DFT results

At the r²SCAN+D3(BJ) level, Au substituting for Zn (Au_Zn) in monoclinic Ti5ZnGa2 (C2/m) (1 in 4) shows a mean density of states in a window of roughly ±0.4 eV centred on E_F of 0.895 states/eV per atom.

According to v2-sregTM, orthorhombic PbSi4 (Imm2) has a mean density of states in a window of roughly ±0.4 eV centred on E_F of 0.092 states/eV per atom.

According to r²SCAN-L, a neutral In antisite on the As site (In_As) in hexagonal Ta4InC2As (P-6m2) (32-atom cell) has a mean density of states in a window of roughly ±0.4 eV centred on E_F of 0.372 states/eV per atom.

At the DFT (r2SCAN) level, Mg2Y3Au2AgIn (Cm) shows a mean density of states in a window of roughly ±0.4 eV centred on E_F of 0.622 states/eV per atom.

At the OFR2 level, a neutral Ni-on-Mn antisite in MnFePtNi (Imm2) (32-atom cell) shows a mean density of states in a window of roughly ±0.4 eV centred on E_F of 1.138 states/eV per atom, a spin polarization near the Fermi level of -1.45 %, a cell spin magnetic moment of 4.678 μ_B and a maximum spin magnetic moment on a single atom of 3.171 μ_B.

According to mBEEF, Cd substituting for Mo in TaMoN (P4/nmm) (1 in 8) has a mean density of states in a window of roughly ±0.4 eV centred on E_F of 0.356 states/eV per atom.

According to DFT (r2SCAN), Co2Pt3NiAu2 (P-1) has a mean density of states in a window of roughly ±0.4 eV centred on E_F of 0.686 states/eV per atom, a spin polarization near the Fermi level of -52.02 % and a maximum spin magnetic moment on a single atom of 2.150 μ_B.

At the rMS-RPBEl level, As substituting for N (As_N) in epsilon-tricobalt nitride (16.7% As) shows a mean density of states in a window of roughly ±0.4 eV centred on E_F of 0.843 states/eV per atom, a spin polarization near the Fermi level of -47.26 %, a cell spin magnetic moment of 19.55 μ_B and a maximum spin magnetic moment on a single atom of 1.160 μ_B.

At the r²SCAN+rVV10 level, tetragonal HfPt2Ni (P4/mmm) shows a mean density of states in a window of roughly ±0.4 eV centred on E_F of 0.242 states/eV per atom.

According to hybrid DFT (HSE06), tetragonal Ti2Ni4CdGa (P4/mmm) has a mean density of states in a window of roughly ±0.4 eV centred on E_F of 0.560 states/eV per atom.

According to DFT (PBEsol), In substituting for Al (In_Al) in cubic Y3AlN (Pm-3m) (1 in 8) has a mean density of states in a window of roughly ±0.4 eV centred on E_F of 0.378 states/eV per atom.

At the DFT (LDA) level, a neutral Pd antisite on the Zn site (Pd_Zn) in cubic ScPdAuZn (F-43m) (32-atom cell) shows a mean density of states in a window of roughly ±0.4 eV centred on E_F of 0.495 states/eV per atom.